## VCr2B4 in Immm, no. 71
DFT (r2SCAN) results
highest magnetic moment on any atom: 1.23 Bohr magnetons
volume magnetization μ_0M: 0.00 T
unsigned degree of spin polarisation at E_F: 0.00 %
energy of the lowest non-ferromagnetic order relative to the ferromagnetic state: -41 meV per magnetic atom